PBE0-D3(BJ)/SMD//B3LYP-D4 gives the aqueous SiF3-OSiH3 + HF2⁻ reaction (Si–O cleavage, SiO2 cluster model) (associative attack at 1 molar etchant, with 6 more water molecules included explicitly) (remark: this method missed its lab check) a Gibbs energy of the reactant complex relative to the separated reactants (25 °C) of 28.8 kJ/mol, a Gibbs energy of the first transition state relative to the separated reactants (Si-F forms and H transfer, 25 °C) of 36.3 kJ/mol, a Gibbs energy of the first intermediate relative to the separated reactants (adduct, 25 °C) of -17.6 kJ/mol, a Gibbs energy of the second transition state relative to the separated reactants (Si-F forms and H transfer, 25 °C) of 3.1 kJ/mol, a Gibbs energy of the second intermediate relative to the separated reactants (adduct, 25 °C) of -25.7 kJ/mol and a Gibbs energy of the third intermediate relative to the separated reactants (adduct, 25 °C) of -30.9 kJ/mol.
HSE06 on r²SCAN geometries gives an In atom (neighbours O at 2.03, 2.05, 2.07 and 2.07 Å; nearest metal Ga at 3.15 Å; 4.77 Å from the defect) at an O vacancy (charge +1; the missing O was bonded to 3 Ga; nearest metals Ga at 1.8 Å, Ga at 2.1 Å, Ga at 3.0 Å, Zn at 3.1 Å and Ga at 3.5 Å) in amorphous In-Ga-Zn oxide (In:Ga:Zn = 1:4:1) (remark: a learned potential made the glass; this form is never the stable one in HSE06) a net s spin on the atom (in its PAW sphere) of 0.006 electrons, a net p spin on the atom (in its PAW sphere) of 0.003 electrons and a net d spin on the atom (in its PAW sphere) of 0.000 electrons.
HSE06 predicts that the C–Al complex (C_N–Al_Si) in beta-silicon nitride (P6_3/m, No. 176) (charge-state-specific ground-state geometry) (remark: the pair may not be bound; not checked against measurements) has a relaxation volume (charge -1, Fermi level at the valence band top) of 8.4 Å³ and a relaxation volume (charge -1, Fermi level at the conduction band bottom) of 6.2 Å³.
r²SCAN ΔSCF on r²SCAN+rVV10 geometries predicts that a C atom (bonded to H and 2 C, and to Ru of the surface; one of 4 alike) of intact adsorbed benzotriazole on bare RuAl(110) surface (adsorption density 1.00 nm⁻²) (remark: not checked against measurements) has a core-level C 1s binding-energy shift (relative to C bonded to H and 2 C in gaseous benzotriazole, a mean over 4 such atoms, after adding the adsorbate-free surface's work function) of -1.47 eV, an initial-state part of the C 1s shift (relative to C bonded to H and 2 C in gaseous benzotriazole, a mean over 4 such atoms, after adding the adsorbate-free surface's work function) of 1.13 eV and a final-state (screening) part of the C 1s shift (relative to C bonded to H and 2 C in gaseous benzotriazole, a mean over 4 such atoms, after adding the adsorbate-free surface's work function) of -2.60 eV.
r²SCAN with a full core hole predicts that an O atom (neighbours Ga at 1.91 Å (which has 4 O), Ga at 1.92 Å (4 O), In at 2.28 Å (5 O), In at 2.38 Å (6 O)) in amorphous 1:2:1 indium-gallium-zinc oxide (no defects, quench #5, broadening = 1 eV, energy calibrated to expt. ZnO peak) (remark: such values missed their lab check; a learned potential made the glass) has an onset of the O K-edge absorption (where the cross-section reaches 0.25 Mb) of 532.47 eV, a centroid of the O K-edge absorption (over 528 to 548 eV) of 538.54 eV, a peak energy of the O K-edge absorption (1st of 3 peaks) of 533.9 eV, a peak energy of the O K-edge absorption (2nd of 3 peaks) of 538.7 eV and a peak energy of the O K-edge absorption (3rd of 3 peaks) of 546.0 eV.
ωB97X-D3(BJ) gives the reactant complex of the gas-phase protolysis Ni(Me-amd)2 + HCOOH → Ni(Me-amd)(HCOO) + HMe-amd (singlet; HMe-amd: N,N'-dimethylacetamidine, Me-amd: N,N'-dimethylacetamidinate) an entropy at 298 K and 1 bar relative to the separated reactants of -165.9 J/(mol K) and a total Hirshfeld charge on the first reactant's atoms of 0.09 e.
r2SCAN predicts that an In atom (bonded to 5 O; 3.27 Å from the defect) at interstitial H (charge +1; as a hydroxyl; nearest metals In at 2.7 Å, In at 2.7 Å, In at 2.9 Å, Zn at 3.1 Å and In at 3.1 Å) in amorphous In-Ga-Zn oxide (In:Ga:Zn = 10:1:1) (remark: not checked against measurements; a learned potential made the glass; without the cell's charged background, about 0.2 eV higher per unit of positive charge; with the core hole its sign may differ) has an initial-state In 1s binding-energy shift (relative to its element's mean in the defect-free film) of 0.51 eV and an initial-state In 1s binding-energy shift (relative to the same atom without the defect) of -0.05 eV.
CCSD(T) with measured sublimation enthalpies and rev-vdW-DF2's formation energy of the solid predicts that the reaction MoBr4(g) + 6 Si2Cl6(g) → MoSi2(s) + 4 SiBrCl3(g) + 6 SiCl4(g) has a reaction enthalpy at 298 K of -5.70 eV.
DD-PBE0 on HSE06 geometries gives the W–Ca complex (W_Hf–Ca_Hf) in m-hafnium oxide (charge -1, spin 1/2, about C1 symmetry, nucleus: Hf with 7 O at 2.04 to 2.23 Å, 3.41 Å from the atom with the most spin) (remark: hardly checked against measurements for such a metal; the isotropic part lacks core polarization) an isotropic ¹⁷⁷Hf hyperfine coupling a of 25.4 MHz and an axial ¹⁷⁷Hf hyperfine coupling b (A∥ = a + 2b) of 0.82 MHz.
TASK on r²SCAN geometries gives InSb (F-43m) with Si on 1.56% of the Sb sites (2.3×10²⁰ cm⁻³) (periodic array of neutral dopants, at the undoped r2SCAN+rVV10 lattice, no spin-orbit coupling) (remark: not checked against measurements) a Fermi level below the valence band edge (undoped host with as many holes in jellium) of 0.134 eV.
HSE06-D3(BJ)//r²SCAN+rVV10 predicts that the etch reaction LaCl3(s) + NH3(g) → LaCl2(NH2)(g) + HCl(g) of LaCl3(s) (P63/m) (remark: only r2SCAN+rVV10 has a lab check's verdict) has an overall reaction energy per atom removed of 5.01 eV.
dielectric-dependent r²SCAN hybrid on r²SCAN geometries gives Ge_Al at a c-type screw threading dislocation in aluminum nitride (AlN) (P6_3mc, No. 186) (b = [0001], line direction [0001], lowest-energy core found, one defect every 10.0 Å along the line) (remark: the same calculation in r2SCAN missed its lab check in Si) a binding energy to the dislocation (positive if they attract, charge +1) of 0.45 eV.
r²SCAN ΔSCF on r²SCAN+rVV10 geometries gives a surface Pt atom (bonded to 9 Pt, and to N of the adsorbate; 0.2 Å above the adsorbate-free surface's top heavy atom; one of 2 alike) beside intact adsorbed SiMe2(NMe2)2 on bare Pt(111) (coverage 0.94 per nm²) (remark: its lab check passed, but had no case like this) a core-level Pt 4f7/2 binding energy (from the Fermi level, calibrated to one measured line) of 71.12 eV, a core-level Pt 4f7/2 binding-energy shift (relative to the substrate's own line) of 0.06 eV, an initial-state part of the Pt 4f7/2 shift (relative to the substrate's own line) of 0.05 eV and a final-state (screening) part of the Pt 4f7/2 shift (relative to the substrate's own line) of 0.01 eV.
HSE06 on r²SCAN geometries predicts that crystalline AlSb (F-43m) containing 6.25 Sn_Al impurities per hundred Al sites (1.1×10²¹ cm⁻³) (neutral dopant repeated periodically, cell clamped at the dopant-free r2SCAN+rVV10 lattice, SO coupling ignored) (remark: not checked against measurements; unreliable, as the coarse k-mesh may polarize the carriers falsely; its carriers are neither clearly free nor bound) has a spin splitting of the valence band edge (minority minus majority) of 0.017 eV.
optB88-vdW//rev-vdW-DF2 gives the reaction cyclo[C(CH3)(SiCl)CHCHCHCH]* → cyclo[C(CH3)(Si)CHCHCHCH]* + Cl* on Si-terminated ZrSi2(021) (axes c < a < b) (remark: not checked against measurements) a reaction energy (each species adsorbed separately) of -0.88 eV.
HISS predicts that V_O in a-In-Sn-Zn-O (In:Sn:Zn = 1:1:1) (mean of the values at the individual sites) (remark: a learned potential made the glass; not checked against measurements; leaves out sites that trap nothing, so probably too deep for the whole film; some of its traps are shallow in r2SCAN, and may ionise in a larger cell) has a transition level below conduction band (+2/0) of -0.10 eV, a transition level below conduction band (+2/0, after any downhill hop at each charge) of -0.21 eV and a transition level below conduction band (+2/0, with both charges kept at one site) of 0.21 eV.
PBEsol predicts that the W–vacancy pair moving on the Ni sublattice in nickel (Ni) (Fm-3m, No. 225) (path: the lowest for long-range travel) (remark: the same calculation in RPBE missed its lab check) has a lowest principal value of the saddle's elastic dipole less the ground state's orientation average (positive if it expands the crystal) of -6.0 eV, a middle principal value of the saddle's elastic dipole less the ground state's orientation average (positive if it expands the crystal) of -1.6 eV and a highest principal value of the saddle's elastic dipole less the ground state's orientation average (positive if it expands the crystal) of 5.5 eV.
r²SCAN molecular dynamics gives the recoil ejection of In from the surface of initially bare amorphous InGaZnO4, then modified (O replaced by 2 F: 7.7 per nm²) (kick along the outward normal to the In atom, which has 2 In-O and 4 In-F bonds to the surface and lies 1.78 Å below the highest atom, 1.16 nm² cell at 0 K) (remark: not checked against measurements; may be off, as the trajectory didn't conserve energy well; it passes close to another atom; a learned potential made the glass) a threshold recoil energy (at which the In leaves as InF3) of 8.49 eV.
r²SCAN+rVV10 predicts that the band of the Ru-C stretch of CH bonded to two C and Ru (the lower in wavenumber of 2 such; one mode per cell) at the reacting site before the step O-H* + O-Ru(EtCp)* → (O)2Ru* + EtCpH (earlier: Ru(EtCp)(dmpd) binds at O-H and loses dmpd as Hdmpd; dmpd = 2,4-dimethylpentadienyl) on amorphous SiO2 with 4.1 OH per nm² (1.5 nm² cell) (remark: not checked against measurements; one small patch, and a learned potential made the glass) has an infrared intensity (per cell, field normal to the surface) of 0.2 km/mol.
HSE06 gives Os on the Ti site in tetragonal strontium titanate (I4/mcm, No. 140) (total spin moment of 0 μB in the +4 charge state and 1 μB in the +3 charge state) (remark: depends on the cell's size; may include a distortion of the host itself; from an extrapolated curve; such barriers missed their lab check, and real ones can be far lower) a classical capture barrier from the configuration-coordinate curves (electron capture at charge +4) of 1.05 eV, a Marcus capture barrier (electron capture at charge +4) of 1.07 eV and a Marcus capture barrier (hole capture at charge +3) of 0.00 eV.
rev-vdW-DF2 gives parallel bilayer of ZnBr2 in the CdI2 structure on ZrSe2, stacking AbC–AbC (registry given bottom first, anions in caps, strained to a shared lattice constant a) (remark: not checked against measurements) a theoretical band gap of 0.4 eV.
HSE06 gives Ag on the Al site in AlAs8Ga7 (F-43m, No. 216) (ordered phase of the alloy) (remark: may be too deep) an emission width at 300 K (electron capture at charge -1) of 0.17 eV.
PBEsol on HSE06 geometries gives the O–N complex (O_N–N_B) in h-boron nitride (P6_3/mmc, No. 194) (at the measured lattice, charge 0, spin 1/2, about Cs symmetry, nucleus: B with 3 N at 1.44 to 1.45 Å, 3.25 Å from the atom with the most spin) an isotropic ¹¹B hyperfine coupling a of 0.01 MHz, an axial ¹¹B hyperfine coupling b (A∥ = a + 2b) of 0.61 MHz, a quadrupole coupling eQVzz/h of ¹¹B of 3.45 MHz and a net spin on the atom (in its Voronoi cell) of 0.002 electrons.
r²SCAN ΔSCF on r²SCAN+rVV10 geometries predicts that a surface Ge atom (bonded to H and 2 Ge, and to Al of the adsorbate; 0.3 Å above the adsorbate-free surface's top heavy atom) beside reacted Al(NMe2)3 (inserted into a surface Ge-Si bond) on H-terminated Si0.5Ge0.5(100)-(2×1) (one H per dimer atom) (adsorption density 0.82 nm⁻²) (remark: its lab check passed, but had no case like this; one random arrangement of the alloy; a 3p hole stands in for the 3d one; other products may be lower) has a core-level Ge 3d5/2 binding energy (from the vacuum level of the adsorbate-free surface, calibrated to one measured line) of 33.42 eV, a core-level Ge 3d5/2 binding-energy shift (relative to the substrate's own line) of -0.21 eV, an initial-state part of the Ge 3d5/2 shift (relative to the substrate's own line) of -0.44 eV and a final-state (screening) part of the Ge 3d5/2 shift (relative to the substrate's own line) of 0.23 eV.